formula  case  method  remark  lower limit of log10 of the uptake rate on oxidised Ru over that on SiOCH at 150 °C  lower limit of log10 of the uptake rate on oxidised Ru over that on SiOCH at 250 °C  lower limit of log10 of the uptake rate on oxidised Ru over that on SiOCH at 350 °C  upper limit of log10 of the uptake rate on oxidised Ru over that on SiOCH at 150 °C  upper limit of log10 of the uptake rate on oxidised Ru over that on SiOCH at 250 °C  upper limit of log10 of the uptake rate on oxidised Ru over that on SiOCH at 350 °C
disordered RuO2 layer on Ru(0001), with 3.8 OH per nm² (a model of ruthenium's native oxide) versus methylated amorphous SiO2 (a model of SiOCH), with 2.8 Si-CH3 and 1.4 OH per nm²  initial uptake of tricarbonyl(trimethylenemethane)ruthenium after the inhibitor bis(dimethylamino)dimethylsilane (100 Pa; a full layer wherever it stays), precursor at 10 Pa  transition-state theory on r²SCAN+rVV10 (no better than guessing on published processes)  this method missed its lab check on sticking probabilities; first steps on ideal surfaces, not a film's selectivity; one patch of a glass that a learned potential made; the limits are for a further step that takes 1 s or no time; the slab may have a lower form; this approach missed its lab check on selectivity; uptake on SiOCH may be too high; uptake on oxidised Ru is rough  -2.8  -1.5  -1.4  5.6  4.4  3.6